DFT results

According to r2SCAN meta-GGA, Hf₂NbZn [P4/mmm, no. 123] has a mean interband ε2 from 800 to 2500 nm of 32. According to r2SCAN meta-GGA, PdSiP [C2/m, no. 12] has a mean interband ε2 from 800 to 2500 nm of 9.0. According to r2SCAN meta-GGA, MgRh₄Zn₂Sn [P4/mmm, no. 123] has a mean interband ε2 from 800 to 2500 nm of 17. At the r2SCAN meta-GGA level, Sc₆As₅Te [C2/m, no. 12] shows a mean interband ε2 from 800 to 2500 nm of 4.9.